FrAgSnCl2F4 [C2], +1.6% biaxial strain in the (001) plane | DFT (PBEsol) (remark: doubtful) | hole mass (harmonic mean over directions): 5.854 m_e
FePd2PtNi4 [P2/m] | DFT (r2SCAN) | volume: 12.6 Å³/atom
CaSnCl6 [R-3] | DFT-LDA | bulk modulus: 36 GPa
Ti3Ni4 [R-3] | MS0 | density of states within about 0.4 eV of the Fermi level: 0.739 states/eV per atom